Simulation summary

| compound | space group | case | method | remark | result |
|---|---|---|---|---|---|
| α-alumina | - | C–Ca defect pair (CAl–CaAl), charge +1, spin 1/2, about C1 symmetry, nucleus: O with 2 Al at 1.80 to 1.83 Å and 1 Ca at 2.08 Å, with the most spin | HSE | a lower, rearranged state exists | ¹⁷O hyperfine coupling (Axx + Ayy + Azz)/3 -78.1 MHz; anisotropic ¹⁷O hyperfine coupling constant b (A∥ = a + 2b) -106 MHz; quadrupolar coupling constant χ of oxygen-17 -12.1 MHz; asymmetry parameter of the electric-field-gradient (EFG) tensor 0.26; spin-up minus spin-down electron count in the atom's Voronoi cell 0.665 electrons; s-projected spin magnetization within the atom's PAW sphere 0.014 electrons |
| monoclinic hafnium oxide | #14 | Nb–vacancy defect pair (NbHf–VO), charge 0, spin 1/2, on the O site with 4 Hf at a mean 2.20 Å, about C1 symmetry, nucleus: O with 1 Nb at 2.04 Å and 2 Hf at 2.05 to 2.11 Å, 2.04 Å from the atom with the most spin | HSE | - | ¹⁷O hyperfine coupling (Axx + Ayy + Azz)/3 1.67 MHz; anisotropic ¹⁷O hyperfine coupling constant b (A∥ = a + 2b) -5.27 MHz; spin-up minus spin-down electron count in the atom's Voronoi cell 0.048 electrons; site-projected net spin of p character (PAW sphere) 0.014 electrons |